AlGaZnS₂O₂ (space group C2, No. 5) (+2% biaxial strain parallel to (001)) was studied in DFT-r2SCAN, where its lowest optical phonon frequency at Γ (imaginary shown as negative) equals 102.3 cm⁻¹.

SnPd₂La₂As (space group P6̄m2, No. 187) (at 2 GPa) was studied in DFT-PBEsol (remark: without LO-TO splitting), where its highest phonon wavenumber at q = 0 (without LO–TO splitting) equals 225 cm⁻¹.